Compound; Case; Theory; Remark; Result
gaseous VI2; name: vanadium diiodide; r2SCAN-D4//ωB97X-D3(BJ); "not checked against measurements; probably a little low, as the bonds to iodine come out too short"; "electron affinity (vertical) 1.86 eV; VDE of the anion 2.11 eV"
Al(CH3CH(CH2)CH3)3 adsorbed on Al/Ni-terminated NiAl(110) precovered with 1.8 (Cp) per nm²; slab cell with a surface area of 1.64 nm²; RPBE//rev-vdW-DF2; "the same calculation in rev-vdW-DF2 missed its lab check on clean surfaces; an adsorbed state may be short-lived"; adsorbate binding energy (negative = attractive) 0.90 eV
RhF₂ on Rh(111); -; rev-vdW-DF2; this method missed its lab check; formation energy E_f with respect to solid rhodium and gaseous HF and H₂ 0.94 eV
amorphous ternary oxide containing indium and zinc in a mole ratio of 1 to 1; "O atom (bonded to 3 In and 1 Zn; 3.01 Å from the defect) at an O vacancy (charge 0; the missing O was bonded to 3 In and 1 Zn; nearest metals Zn at 1.9 Å, In at 2.1 Å, In at 2.2 Å, In at 2.7 Å and Zn at 3.3 Å)"; LAK on r2SCAN geometries; "such values missed their lab check; a learned potential made the glass; the structure isn't a minimum in HSE06; it may ionize in a larger cell"; ¹⁷O quadrupole coupling constant (C_Q) -1.99 MHz